Computed values

NbVO₅ (space group P1̄, #2) / HSE06 (remark: doubtful: the cell and its end members may not have kept one structure) / energy relative to the composition-weighted average of Nb₂O₅ and V₂O₅ in their C2/m forms: 35.79 meV/atom